Calculated properties

rev-vdW-DF2 gives the band of the bend of OH bonded to Si (the highest in wavenumber of 3 such; one mode per cell) at the reacting site before the step Mg-O-H* + HfCl4 → Mg-O-HfCl3* + HCl (earlier: MgCp2 binds at O-H and loses Cp as CpH, then H2O replaces the grafted group's Cp with OH, releasing CpH) on α-cristobalite SiO2(101) with 4.9 single silanols per nm² (1.6 nm² cell) (remark: not checked against measurements; other bonds also changed, which the equation doesn't show) an IR band intensity per simulation cell (electric field along the surface normal) of 58 km/mol.